Computed values

Task: estimate the DFT-r2SCAN result for Mg3Al13 (Amm2).
Answer: interband imaginary permittivity ε″ at 3 eV 7.0 and interband imaginary permittivity ε″ at 5 eV 1.3

Task: estimate the DFT-r2SCAN result for V3CoNi2 (P4/mmm).
Answer: interband imaginary permittivity ε″ at 3 eV 23 and interband imaginary permittivity ε″ at 5 eV 9.7

Q: What does DFT-r2SCAN give for MgRhCu2 (P4/mmm)?
A: The interband imaginary permittivity ε″ at 0.5 eV is 27, the interband imaginary permittivity ε″ at 0.75 eV is 18, the interband imaginary permittivity ε″ at 1 eV is 20, the interband imaginary permittivity ε″ at 1.25 eV is 20, the interband imaginary permittivity ε″ at 1.5 eV is 20 and the interband imaginary permittivity ε″ at 2 eV is 20.

Q: What does DFT-r2SCAN give for Ca2Ag3Al5 (Ibam)?
A: The interband imaginary permittivity ε″ at 0.5 eV is 100, the interband imaginary permittivity ε″ at 0.75 eV is 44, the interband imaginary permittivity ε″ at 1 eV is 24, the interband imaginary permittivity ε″ at 1.25 eV is 14, the interband imaginary permittivity ε″ at 1.5 eV is 14 and the interband imaginary permittivity ε″ at 2 eV is 11.

Q: What does DFT-r2SCAN give for Ti3Ta3Pt2 (R32)?
A: The interband imaginary permittivity ε″ at 0.5 eV is 76, the interband imaginary permittivity ε″ at 0.75 eV is 57, the interband imaginary permittivity ε″ at 1 eV is 43, the interband imaginary permittivity ε″ at 1.25 eV is 50, the interband imaginary permittivity ε″ at 1.5 eV is 50 and the interband imaginary permittivity ε″ at 2 eV is 36.

Task: estimate the DFT-r2SCAN result for Na3CeF8 (Pm-3m).
Answer: interband imaginary permittivity ε″ at 3 eV 0.00 and interband imaginary permittivity ε″ at 5 eV 0.94

Task: estimate the DFT-r2SCAN result for Ca2Cu4Sn3Ge (P-4m2).
Answer: interband imaginary permittivity ε″ at 3 eV 11 and interband imaginary permittivity ε″ at 5 eV 6.0

Task: estimate the DFT-r2SCAN result for Ca2ZrTiAs4 (P2/m).
Answer: interband imaginary permittivity ε″ at 0.5 eV 3.0, interband imaginary permittivity ε″ at 0.75 eV 9.3, interband imaginary permittivity ε″ at 1 eV 22, interband imaginary permittivity ε″ at 1.25 eV 22, interband imaginary permittivity ε″ at 1.5 eV 18 and interband imaginary permittivity ε″ at 2 eV 8.7